{"formula": "a-InGaZnO4", "case": "Ga atom (with a share of the trapped electrons; neighbours O at 1.87, 1.93, 1.97 and 2.28 Å; nearest metal Ga at 2.51 Å; 1.59 Å from the defect) at an O vacancy (charge 0; the missing O was bonded to 1 In and 2 Ga; nearest metals Ga at 1.6 Å, Ga at 1.8 Å, In at 2.3 Å, Zn at 2.9 Å and Zn at 3.0 Å)", "xc": "r2SCAN meta-GGA", "remark": "a learned potential made the glass", "defect-induced increase in the s-electron population of the atom's sphere": 0.07}
{"formula": "In-Ga-Zn oxide (amorphous, 3:2:1 metal atomic ratio)", "case": "In atom (with a share of the trapped electrons; neighbours O at 2.10, 2.16, 2.22 and 2.31 Å; nearest metal In at 2.82 Å; 5.3 Å from the defect) at interstitial H (charge -1; as a hydroxyl; nearest metals In at 2.6 Å, In at 2.7 Å, In at 2.9 Å, In at 2.9 Å and Ga at 3.2 Å)", "xc": "r2SCAN meta-GGA", "remark": "a learned potential made the glass; it may ionize in a larger cell; metals trap two of the electrons, and in HSE06 such forms are almost never as stable as charge +1", "defect-induced increase in the s-electron population of the atom's sphere": 0.09}
{"formula": "In-Ga-Zn oxide (amorphous, 5:1:6 metal atomic ratio)", "case": "In atom (with a share of the trapped electrons; neighbours O at 2.06, 2.25 and 2.33 Å; nearest metal In at 2.88 Å; 3.65 Å from the defect) at interstitial H (charge -1; as a hydroxyl; nearest metals Zn at 2.4 Å, Zn at 2.5 Å, In at 2.7 Å, Zn at 2.9 Å and Zn at 3.3 Å)", "xc": "r2SCAN meta-GGA", "remark": "a learned potential made the glass; it may ionize in a larger cell; metals trap two of the electrons, and in HSE06 such forms are almost never as stable as charge +1", "defect-induced increase in the s-electron population of the atom's sphere": 0.27}
{"formula": "amorphous In-Ga oxide (In:Ga = 1:1)", "case": "In atom (with a share of the trapped electrons; neighbours O at 2.15 and 2.26 Å; nearest metal Ga at 2.87 Å; 3.63 Å from the defect) at an O vacancy holding one H (charge -1; as H on metal; the missing O was bonded to 3 In; nearest metals In at 1.6 Å, In at 2.1 Å, Ga at 3.1 Å, In at 3.5 Å and In at 3.6 Å)", "xc": "r2SCAN meta-GGA", "remark": "a learned potential made the glass; it may ionize in a larger cell; metals trap two of the electrons, and in HSE06 such forms are almost never as stable as charge +1", "defect-induced increase in the s-electron population of the atom's sphere": 0.40}